DFT results

amorphous InGaZnO4 of low density (5.24 g/cm³), O atom (bonded to 2 Ga and 1 Zn; 3.58 Å from the defect) at interstitial H (charge -1; as H on metal; nearest metals Zn at 1.7 Å, Zn at 1.8 Å, Zn at 2.9 Å, In at 3.0 Å and Ga at 3.6 Å) by r²SCAN (remark: not checked against measurements; a learned potential made the glass; usually not the lowest form at this charge; includes a lasting rearrangement of the glass; without the cell's charged background, about 0.2 eV higher per unit of positive charge; with the core hole its sign may differ) => initial-state contribution to the O 1s binding energy shift from the average over O atoms in the defect-free film 0.26 eV, initial-state O 1s core-level binding energy shift relative to the same atom in the defect-free structure -0.04 eV
amorphous phase of In-Ga-Zn-O with 1:3:2 cation stoichiometry, O atom (bonded to 2 In, 1 Ga and 1 Zn; to 1 In, 1 Ga and 1 Zn without the defect; 3.89 Å from the defect) at interstitial H (charge -1; as H on metal; nearest metals Zn at 1.7 Å, In at 1.8 Å, Ga at 2.8 Å, In at 3.2 Å and Zn at 3.2 Å) by r²SCAN (remark: not checked against measurements; a learned potential made the glass; the structure isn't a minimum in HSE06; usually not the lowest form at this charge; without the cell's charged background, about 0.2 eV higher per unit of positive charge; with the core hole its sign may differ) => initial-state contribution to the O 1s binding energy shift from the average over O atoms in the defect-free film -0.06 eV, initial-state O 1s core-level binding energy shift relative to the same atom in the defect-free structure -0.10 eV
non-crystalline In-Zn oxide of metal composition In:Zn = 1:3, O atom (bonded to 2 In and 2 Zn; to 2 In and 3 Zn without the defect; 2.79 Å from the defect) at an O vacancy holding one H (charge -1; as H on metal; the missing O was bonded to 2 In and 2 Zn; nearest metals Zn at 1.8 Å, In at 2.0 Å, In at 2.3 Å, Zn at 2.4 Å and Zn at 3.3 Å) by r²SCAN (remark: not checked against measurements; a learned potential made the glass; it may ionize in a larger cell; metals trap two of the electrons, and in HSE06 such forms are almost never as stable as charge +1; without the cell's charged background, about 0.2 eV higher per unit of positive charge; with the core hole its sign may differ) => initial-state contribution to the O 1s binding energy shift from the average over O atoms in the defect-free film -0.21 eV, initial-state O 1s core-level binding energy shift relative to the same atom in the defect-free structure -0.50 eV
amorphous In-Ga-Zn oxide (In:Ga:Zn = 2:1:1), O atom (bonded to 2 In and 1 Ga; 3.91 Å from the defect) at an O vacancy (charge 0; the missing O was bonded to 3 In; nearest metals In at 1.7 Å, In at 1.9 Å, In at 2.3 Å, In at 3.1 Å and Ga at 3.3 Å) by r²SCAN (remark: not checked against measurements; a learned potential made the glass; with the core hole its sign may differ) => initial-state contribution to the O 1s binding energy shift from the average over O atoms in the defect-free film -0.45 eV, initial-state O 1s core-level binding energy shift relative to the same atom in the defect-free structure 0.07 eV
amorphous phase of In-Ga-Zn-O with 2:1:2 cation stoichiometry, O atom (bonded to 2 In and 1 Zn; 3.95 Å from the defect) at interstitial H (charge +1; as a hydroxyl; nearest metals In at 2.5 Å, In at 2.7 Å, In at 2.8 Å, Zn at 2.8 Å and In at 2.9 Å) by r²SCAN (remark: not checked against measurements; a learned potential made the glass; includes a lasting rearrangement of the glass; without the cell's charged background, about 0.2 eV higher per unit of positive charge; with the core hole its sign may differ) => initial-state contribution to the O 1s binding energy shift from the average over O atoms in the defect-free film -0.48 eV, initial-state O 1s core-level binding energy shift relative to the same atom in the defect-free structure -0.10 eV
amorphous phase of In-Ga-Zn-O with 1:1:4 cation stoichiometry, O atom (bonded to 1 In and 3 Zn; 2.67 Å from the defect) (the lower in shift of 2 such) at an O vacancy holding one H (charge -1; as H on metal; the missing O was bonded to 4 Zn; nearest metals Zn at 1.5 Å, Zn at 1.7 Å, In at 2.1 Å, Zn at 2.7 Å and Zn at 3.3 Å) by r²SCAN (remark: not checked against measurements; a learned potential made the glass; it may ionize in a larger cell; metals trap two of the electrons, and in HSE06 such forms are almost never as stable as charge +1; without the cell's charged background, about 0.2 eV higher per unit of positive charge; with the core hole its sign may differ) => initial-state contribution to the O 1s binding energy shift from the average over O atoms in the defect-free film -0.51 eV, initial-state O 1s core-level binding energy shift relative to the same atom in the defect-free structure -0.35 eV